Calculated properties

[GGA-PBEsol] hydroxylated α-cristobalite SiO2(101) (single silanols, 4.9 OH/nm²), band of the Si-O stretch of O bonded to Mo and Si (mixed with the Mo-O stretch of O bonded to Mo and Si; one mode per cell) at the reacting site after the step O-MoCl4* + H2O → O-MoCl3(OH)* + HCl (earlier: MoCl5 binds at O-H and loses Cl as HCl), 1.6 nm² per periodic cell (remark: the product may have lower forms): mean bond length ⟨r⟩ of the stretching bonds = 1.673 Å
[r2SCAN+rVV10] amorphous InGaZnO4 surface carrying 6.9 × 10¹⁴ OH/cm², band of the O-H stretch of hydrogen-bonded OH bonded to Ga and In (one mode per cell) at the reacting site after the step O-GaMe2* + H2O → O-GaMe(OH)* + CH4 (earlier: GaMe3 binds at O-H and loses Me as CH4), 1.2 nm² per periodic cell (remark: one small patch, and a learned potential made the glass; the product may have lower forms): mean bond length ⟨r⟩ of the stretching bonds = 0.979 Å, Cartesian harmonic force constant k coupling the two atoms along their bond = 42.1 eV/Å², H···O hydrogen-bond length = 1.92 Å
[GGA-PBEsol] Ir(111) (clean), band of the symmetric C-H stretch of CH3 bonded to Si (3 modes per cell) at the reacting site before the step Cl* + SiMe3* → SiMe3Cl (earlier: SiMe3Cl dissociates at its bond to Cl), 1.0 nm² per periodic cell: mean bond length ⟨r⟩ of the stretching bonds = 1.107 Å
[rev-vdW-DF2] hydroxylated hexagonal La2O3(0001) surface with 10.0 OH/nm², band of the antisymmetric La-O stretch of OH bonded to three La (mixed with the bend of OH bonded to three La; 2 modes per cell) at the reacting site after the step O-H* + MoO2Cl2 → O-MoO2Cl* + HCl, 1.2 nm² per periodic cell (remark: one of several forms of this termination; the product may have lower forms): mean bond length ⟨r⟩ of the stretching bonds = 2.471 Å